Calculated properties

formula	space group	method	remark	result
monoclinic N4Si2Sn	P2_1/m	PBEsol+D3(BJ)	-	harmonic average of the effective mass of holes over crystal directions 1.175 mₑ
Mg4SeSTe2	Pm	LDA	doubtful	harmonic average of the effective mass of holes over crystal directions 0.489 mₑ
triclinic O8ScTa2Y	P1	PBEsol	-	harmonic average of the effective mass of holes over crystal directions 1.826 mₑ; Hill-averaged shear modulus G_H 69.24 GPa; aggregate Young's modulus Y (VRH) 176.2 GPa; highest zone-center phonon frequency of the computed cell 802.5 cm⁻¹; ν_H 0.272; longitudinal wave velocity of the polycrystalline aggregate 5.441 km/s
orthorhombic In2SSe	Pmn2_1	PBE	-	harmonic average of the effective mass of holes over crystal directions 0.625 mₑ; Hill-averaged shear modulus G_H 14.72 GPa; aggregate Young's modulus Y (VRH) 34.85 GPa; ν_H 0.183; longitudinal wave velocity of the polycrystalline aggregate 2.707 km/s
orthorhombic CLi4N3PSi	Amm2	vdW-DF-cx	-	harmonic average of the effective mass of holes over crystal directions 0.881 mₑ
orthorhombic GeHf2N4	Imma	r2SCAN	-	harmonic average of the effective mass of holes over crystal directions 0.580 mₑ
orthorhombic Cs2Pt3S4	Fmmm	RPBE	doubtful: it relaxed to a cell whose proportions differ from the given one's by over 8%	harmonic average of the effective mass of holes over crystal directions 2.655 mₑ
cubic Al4La3O12Y	Im-3m	PBE	doubtful	harmonic average of the effective mass of holes over crystal directions 0.877 mₑ